Calculated properties

Within DFT (r2SCAN), intermetallic MnOsAl (space group P4/nmm) (-1% uniaxial strain along [100]) is found to have a volume per atom of 12 Å³/atom. Within r2SCAN+rVV10, PbCdSn2Se4 (space group Pmmm) is found to have a formation energy of -0.5 eV atom⁻¹. Within DFT-PBEsol, Ca2GeO4 (space group Pbam) is found to have a bulk modulus B_0 of 138 GPa. Within PBEsol+DMFT, XA-type Mn2FeAl (on the lattice of Mn2FeGa) is found to have a largest paramagnetic-state d-shell local moment at long times of 2.143 Bohr magnetons and a largest instantaneous d-shell magnetic moment of 2.709 Bohr magnetons. Within PET-OMAD-S (machine-learned potential), intermetallic BaAuZn2 (space group R3m) is found to have a formation energy of -0.4 eV atom⁻¹. Within DFT (r2SCAN), rubidium lead thallium bromide (RbPbTlBr6) (space group P312) (+1.5% biaxial strain in the (11-20) plane, other dimensions held) is found to have an energy relative to the unstrained structure of 1.300 meV per atom and an avg. in-plane stress (+ = tension) of 0.331 GPa. francium molybdenum silver chloride (Fr2MoAgCl6) (space group Fm-3m) (on the lattice of Fr2MoAgBr6) was studied in hybrid DFT (HSE06), where its mean nearest-neighbour (NN) spacing equals 2.835 Å and its Cl-site bond length averaged over the 2 nearest neighbours equals 2.763 Å. Within hybrid DFT (HSE06), ErCoCu (space group Imma) (remark: doubtful: it relaxed to a cell whose proportions differ from the given one's by over 8%) is found to have a calculated energy band gap of 0.0 eV. sodium lithium palladium oxide (NaLiPd3O4) (space group Imm2) was studied in MS1, where its formation energy equals -1.0 eV atom⁻¹. ordered Mg0.5Cd0.5Mn2Te3 (space group P3m1) (on the lattice of MgCdZn4Te6) was studied in optB88-vdW, where its density of electronic states g(E) within roughly 0.4 eV on either side of the Fermi level equals 0.528 states/eV per atom, its spin polarization around the Fermi energy equals -65.38 % and its maximum atom-resolved spin moment equals 4.221 Bohr magnetons. Within DFT-PBEsol, intermetallic IrAu3 (space group Pm-3m) (on the lattice of IrPd3) is found to have an EPC constant λ of 0.233 and a mean free path of electrons at room temperature of 12.40 nm. Within EAM (force field), intermetallic NiAu4Ag (space group P4/mmm) (+4.5% shear strain between [100] and [001]) (remark: without LO-TO splitting) is found to have a highest phonon wavenumber at q = 0 (without LO–TO splitting) of 197 cm⁻¹. Within PET-OMat-S (machine-learned potential), intermetallic Cr2Tl (space group I4/mmm) is found to have a volume per atom of 17 Å³/atom. Within DFT-PBEsol, Sn2SiC (space group P3m1) (+2% uniaxial strain along [0001], other dimensions held) (remark: doubtful) is found to have a mean magnitude of the group velocity on the Fermi surface of 4.180 10⁵ m/s. Within hybrid DFT (HSE06), BaB2SiTe6 (space group P1) (remark: without LO-TO splitting) is found to have a highest phonon wavenumber at q = 0 (without LO–TO splitting) of 576 cm⁻¹. Within DFT-PBEsol, rubidium zirconium fluoride (Rb2ZrF6) (space group Fm-3m) is found to have a formation energy of -3.4 eV atom⁻¹. In3Al4P4Sb3 (space group R3m) was studied in rMS-RPBEl, where its density of electronic states g(E) within roughly 0.4 eV on either side of the Fermi level equals 0.107 states/eV per atom. Within HSEsol, strontium scandium tantalum oxide (Sr2ScTaO6) (space group P4/mmm) is found to have a calculated energy band gap of 4.4 eV. Within hybrid DFT (HSE06), intermetallic BaLa3Al8 (space group P3m1) is found to have a density of electronic states g(E) within roughly 0.4 eV on either side of the Fermi level of 0.509 states/eV per atom. copper aluminum sulfide (CuAlS2) (space group P63/mmc) (+2.4% uniaxial strain along [11-20], other dimensions held) was studied in r2SCANh, where its calculated energy band gap equals 2.4 eV. When unstrained CuAlS2 (chalcopyrite, I-42d) is measured, the band gap is 3.49 eV (300 K, direct, electroreflectance). Within r2SCAN+SOC, LaRuNAs (space group P4/nmm) is found to have a density of electronic states g(E) within roughly 0.2 eV on either side of the Fermi level of 0.366 states/eV per atom. Within PET-OMat-S (machine-learned potential), intermetallic CaCdYZn (space group P4mm) (remark: without LO-TO splitting) is found to have a highest phonon wavenumber at q = 0 (without LO–TO splitting) of 165 cm⁻¹. Within rSCAN, Mg3Sb2 (space group P-3m1) is found to have a calculated energy band gap of 0.5 eV. In experiments on it, the band gap is 0.8 eV. YFBr2 (space group P63/mmc) was studied in DFT (LDA), where its wavenumber of the lowest-lying optical phonon at the Brillouin zone centre (negative if imaginary) equals -36.03 cm⁻¹.